Simulation summary

Formula  Symmetry  Case  Functional  Remark  Minimum site-exchange energy of two unlike atoms [eV]
Fe<sub>11</sub>Os<sub>5</sub>  P4/mmm  -  DFT (r2SCAN)  -  -0.15
ThFe2Ge2  I4/mmm  -  DFT (r2SCAN)  -  2.08
Tc4FeGe3  P-31m  -  DFT (r2SCAN)  -  0.01
CaAl2Si2-type BaCd<sub>2</sub>As<sub>2</sub>  -  -  r2SCAN+rVV10  -  3.24
orthorhombic BaZn<sub>2</sub>As<sub>2</sub>  -  -  r2SCAN+rVV10  another defect is cheaper  3.20
ZnGaSbTe  R3m  elements: metals  r2SCAN+rVV10  -  0.51
Pd<sub>4</sub>SiSb  Pnma  -  DFT (r2SCAN)  -  0.62
Y<sub>3</sub>Ru  Pnma  -  DFT (r2SCAN)  another defect is cheaper  4.28
Mn<sub>7</sub>Os<sub>3</sub>  P2<sub>1</sub>  -  DFT (r2SCAN)  -  0.06
Ga9Sb8N  P1  -  DFT (r2SCAN)  -  0.99
Ti2BN  Cmcm  elements: metals  DFT (r2SCAN)  -  6.90
Ac4Pt3Te  Amm2  elements: metals  DFT (r2SCAN)  -  -0.05
Ba<sub>5</sub>Nb<sub>4</sub>O<sub>15</sub>  P-3m1  -  DFT (r2SCAN)  -  4.36
LiBaP  P6<sub>3</sub>/mmc  -  DFT (r2SCAN)  another defect is cheaper  2.42
ZrGeTe3  Pnma  -  DFT (r2SCAN)  -  1.54
FeCo<sub>5</sub>  P4/mmm  elements: metals  DFT (r2SCAN)  -  0.02
In<sub>2</sub>SbP  P-4m2  -  DFT (r2SCAN)  -  2.04
Ag2HgSnSe3S  Cm  -  r2SCAN+rVV10  -  0.11
NiPt<sub>4</sub>  I4/m  -  DFT (r2SCAN)  -  -0.16
Zr<sub>2</sub>Co<sub>2</sub>Ga  P4/mbm  elements: metals  DFT (r2SCAN)  -  0.82
BiSc6S3  P21/m  -  DFT (r2SCAN)  -  2.42
sulvanite-type copper vanadium telluride  P-43m  -  r2SCAN+rVV10  another defect is cheaper  2.24
LiZnSb  F-43m  -  DFT (r2SCAN)  -  0.75
FeCo<sub>3</sub>B<sub>4</sub>  Pm  -  DFT (r2SCAN)  -  0.04